DFT results

Task: estimate the DFT (r2SCAN) result for monoclinic Ca$_{3}$Ge$_{2}$P$_{4}$(100) surface (P2$_{1}$/c) (terminated by Ca (out of CaGe) over half a plane of P, Ge, 2 Ca, Ge (out of CaGe) and P).
Answer: surface energy 1.04 J/m2

Q: What does DFT (r2SCAN) give for rhombohedral LiHF$_{2}$(10$\bar{1}$4) surface (R$\bar{3}$m) (terminated by F over LiH)?
A: The surface energy is 0.53 J/m2.

Task: estimate the DFT (r2SCAN) result for orthorhombic Ca-Ag compound CaAg$_{2}$(101) surface (Imma) (terminated by Ca over 2 Ag).
Answer: surface energy 0.96 J/m2

Q: What does DFT (r2SCAN) give for monoclinic Ba$_{6}$Si$_{2}$O(001) surface (P2$_{1}$/c) (terminated by half a plane of O over 2 Ba)?
A: The surface energy is 0.42 J/m2.

Q: What does DFT (r2SCAN) give for the (001) surface of LaCu (Pnma) (ending in LaCu over LaCu)?
A: The surface energy is 1.03 J/m2.

Q: What does DFT (r2SCAN) give for the (110) surface of Ag2NiO2 (C2/m) (ending in O over Ag)?
A: The surface energy is 0.94 J/m2.

Q: What does DFT (r2SCAN) give for double perovskite Ba$_{2}$DyNbO$_{6}$(111) surface (terminated by half a plane of Dy over BaO$_{3}$)?
A: The surface energy is 1.56 J/m2.

Task: estimate the DFT (r2SCAN) result for the (100) surface plane of tetragonal LiBeP (lithium beryllium phosphide) (P4/nmm) (terminated by half a plane of LiBeP over LiBeP).
Answer: surface energy 0.81 J/m2